Computed values

With PBEsol, we obtain for Mn at the Σ5 (210)[001] symmetric tilt grain boundary of Ir (fcc) (1.21 solute atoms per nm²) (remark: the same calculation in r2SCAN missed its lab check; the functionals disagree on the sign) a segregation energy from its most stable site in bulk Ir (negative if bound) (most stable site) of 0.23 eV.

Calculations on the reaction HfCp(NMe2)3 → C11H22HfN3* + H* (by C-H scission; HfCp(NMe2)3 = (cyclopentadienyl)tris(dimethylamido)hafnium) at a full inhibitor layer of ethanol (bound by EtOH → C2H5O* + ½ H2; 6.7 per nm²) on W(110) (clean surface) (1.48 nm² cell) with optB88-vdW//r²SCAN+rVV10 (remark: not checked against measurements; a product has no bond to the surface, and might desorb) yield a reaction energy (from the separated reactants to the adsorbed products) of 0.20 eV.

With transition-state theory on HSE06-D3(BJ)//r²SCAN+rVV10, we obtain for the reaction O-H* + MoOF4 → O-MoF4(OH)* on amorphous MoO3 slab with a surface OH density of 4.1 per nm², modeling the native oxide on molybdenum (1.46 nm² cell, gas at 10 Pa) (remark: r2SCAN+rVV10 missed its lab check on sticking probabilities; an upper limit; from a constrained structure, not a true saddle; one patch of a glass that a learned potential made; the product can fall back, so it assumes a further step that takes 1 s; with estimated vibrations) a log10 of the net rate per site in s⁻¹, ignoring competing reactions (150 °C) of -12.9, a log10 of the net rate per site in s⁻¹, ignoring competing reactions (250 °C) of -13.0, a log10 of the net rate per site in s⁻¹, ignoring competing reactions (350 °C) of -13.0 and a log10 of the net rate per site in s⁻¹, ignoring competing reactions (450 °C) of -13.0.

Calculations on an O atom (bonded to 1 Ga and 2 Zn at 1.80 to 1.98 Å) in amorphous InGaZnO4 (a-InGaZnO4) (defect-free, quenched sample 8) with r2SCAN (remark: such values missed their lab check; a learned potential made the glass) yield a quadrupole coupling C_Q of ¹⁷O of 4.54 MHz and a field-gradient asymmetry η of 0.67.

With rev-vdW-DF2//r²SCAN+rVV10, we obtain for the reaction HfI4 → HfI3* + I* on clean TiN (100) facet (1.16 nm² cell) (remark: r2SCAN+rVV10 missed its lab check on barriers) an activation barrier (from the adsorbed state) of 1.02 eV and a transition-state energy (relative to the separated reactants) of -2.43 eV.

With transition-state theory on HSE06-D3(BJ)//r²SCAN+rVV10, we obtain for the reaction O-H* + Ru(cymene)(chd) → O-Ru(cymene)(chd·H)* (Ru(cymene)(chd) = (1,3-cyclohexadiene)(p-cymene)ruthenium) on methylated amorphous SiO2 (a model of SiOCH), with 2.8 Si-CH3 and 1.4 OH per nm² (1.45 nm² cell, gas at 10 Pa) (remark: r2SCAN+rVV10 missed its lab check on sticking probabilities; a lower path may exist; one patch of a glass that a learned potential made; the slab may have a lower form) a Arrhenius activation energy of the reaction from the adsorbed state (250 °C) of 1.02 eV, a log10 of the rate constant of the reaction from the adsorbed state in s⁻¹ (250 °C) of 2.2, a log10 of the reverse rate constant in s⁻¹ (250 °C) of 7.3 and a log10 of the forward rate per site in s⁻¹, ignoring the reverse reaction (250 °C) of -4.1.

Calculations on Ge-O bond breaking by HF(aq) in GeO2 modeled as a Ge(OH)F2-OGe(OH)3 cluster (3 further explicit waters, etchant at 1 mol/L, associative path) with ωB97M-V/C-PCM//B3LYP-D4 (remark: this method missed its lab check) yield a Gibbs energy of the fifth transition state relative to the separated reactants (Ge-O breaks, 25 °C) of 20.2 kJ/mol and a Gibbs energy of the product complex relative to the separated reactants (25 °C) of 4.2 kJ/mol.

With vdW-DF2, we obtain for TiF4 adsorbate on the clean (111) surface of rhodium (coverage 1.01 per nm², intact) (remark: the same calculation in r2SCAN+rVV10 missed its lab check) an adsorption energy (negative if bound) of -0.18 eV.

With HSE06, we obtain for Sb_Ta in ferroelectric TaLiO3 (remark: the carriers may be the host's own; a charge may not be stable; the host's gap is unsure) a transition level above valence band (+2/0) of 0.61 eV and a transition level below conduction band (+2/0) of 4.87 eV.

Calculations on monoclinic (P21/c) ZrO2 (clamped to the polar phase's (111) plane at +3% biaxial strain, in its own lowest orientation) with PBEsol (remark: not checked against measurements) yield a shortest edge of the pseudocubic cell of 4.981 Å, a middle edge of the pseudocubic cell of 5.148 Å and a longest edge of the pseudocubic cell of 5.355 Å.

With r2SCAN, we obtain for Mo (Im-3m, cubic) (in tension along [110], other stresses relaxed) (remark: past the first instability in r2SCAN) a distance between the Mo-Mo neighbours that the load stretches most (at 22.5% tensile strain) of 3.129 Å, a distance between the Mo-Mo neighbours that the load stretches most (at 25% tensile strain) of 3.176 Å, a distance between the Mo-Mo neighbours that the load stretches most (at 27.5% tensile strain) of 3.223 Å, a distance between the Mo-Mo neighbours that the load stretches most (at 30% tensile strain) of 3.270 Å, a distance between the Mo-Mo neighbours that the load stretches most (at 32.5% tensile strain) of 3.317 Å and a distance between the Mo-Mo neighbours that the load stretches most (at 35% tensile strain) of 3.365 Å.

Calculations on 1H-WSe2 monolayer, free-standing, with two side-by-side Se vacancies in the upper Se plane and one Co atom with r²SCAN+rVV10 (remark: this method missed its lab check) yield a binding energy (at its deepest site, against the free atom, positive if bound) of 4.03 eV, an energy relative to the free atom (at the transition state for passing through) of -1.13 eV, an energy relative to bulk Co (at its deepest site) of 0.86 eV, an energy relative to bulk Co (at the transition state for passing through) of 3.77 eV, an energy relative to an adatom on the pristine sheet (at its deepest site) of -2.32 eV and an energy relative to an adatom on the pristine sheet (at the transition state for passing through) of 0.59 eV.